Calculated properties

1. C10H8Cl3N3OS (P-1): r²SCAN+rVV10 closest C–H contact distance 1.09 Å, closest C–N contact distance 1.32 Å, C–C nearest-neighbor distance 1.38 Å, closest C–O contact distance 1.42 Å, closest N–S contact distance 1.60 Å, closest C–Cl contact distance 1.70 Å
2. Ag2Se4Te (Pbam): r²SCAN+rVV10 resistivity × MFP, worst axis 81.8 ×10⁻¹⁶ Ω m²
3. FeMgP (Pnma): r2SCAN resistivity × MFP, worst axis 26.3 ×10⁻¹⁶ Ω m²
4. Ba7H12I2 (P-6): HSE06 computed band gap 4.09 eV